DFT (LDA) predicts that trigonal HfNbTiN3 (P312) (remark: doubtful: it includes the strain energy of another functional's geometry) has an energy of formation of -1.9 eV per atom.